First-principles data

## (100)-oriented Mn₂CrCGe surface [I4/mcm, #140], 7.8 Å thick
r²SCAN results
remark: doubtful: it includes the strain energy of another functional's geometry
surface energy σ: 1.49 J/m2

## Ta2MnFe [P4/mmm], (110) surface, 4.3 Å film
GGA-PBEsol results
electron work function: 4.51 eV